First-principles data

Compound  Case  Functional  Remark  Result
a 4-atom Pd cluster on bare TiN(100)  lowest form found, unreacted with the surface  r2SCAN+rVV10  this method missed its lab check; the program warned about an electronic state  binding energy per atom against isolated adatoms (positive if bound) 0.65 eV; energy to detach one atom as an isolated adatom 1.15 eV
nickel cluster (n = 5) on a bare alpha-phase Al₂O₃(0001) substrate  best structure from the search, no reaction with the substrate  r2SCAN+rVV10  this method missed its lab check; the flat form isn't level  binding energy per atom against isolated adatoms (positive if bound) 1.31 eV; energy to detach one atom as an isolated adatom 2.28 eV; energy per atom relative to the bulk metal 1.51 eV; binding energy per atom against free atoms (positive if bound) 3.34 eV; energy to split into adsorbed clusters of 3 and 2 atoms 2.59 eV
a 6-atom Sb cluster on Si(111), with one CH3 on each top Si atom  lowest form found, unreacted with the surface  GGA-PBEsol  the same calculation in r2SCAN+rVV10 missed its lab check  binding energy per atom against isolated adatoms (positive if bound) 2.56 eV; energy to detach one atom as an isolated adatom 3.17 eV; binding energy per atom against free atoms (positive if bound) 2.61 eV; energy to split into adsorbed clusters of 4 and 2 atoms 1.48 eV; energy to split into adsorbed clusters of 3 and 3 atoms 3.16 eV
Cu_4 cluster on monolayer MoS₂  best structure from the search, no reaction with the substrate  rev-vdW-DF2  the same calculation in r2SCAN+rVV10 missed its lab check  binding energy per atom against isolated adatoms (positive if bound) 0.71 eV; energy to detach one atom as an isolated adatom 1.16 eV; energy per atom relative to the bulk metal 1.49 eV; binding energy per atom against free atoms (positive if bound) 2.11 eV; energy to split into adsorbed clusters of 2 and 2 atoms 1.34 eV
Ta_4 cluster on bare TaN(100) with a distorted cubic structure of the substrate  best structure from the search, no reaction with the substrate  GGA-PBEsol  the same calculation in r2SCAN+rVV10 missed its lab check; rests on an intact structure that is metastable against reacting with the surface; a soft, vacancy-free slab, unlike the real crystal  binding energy per atom against isolated adatoms (positive if bound) 1.75 eV; energy to detach one atom as an isolated adatom 3.07 eV; energy per atom relative to the bulk metal 1.44 eV; binding energy per atom against free atoms (positive if bound) 7.49 eV; energy to split into adsorbed clusters of 2 and 2 atoms 2.79 eV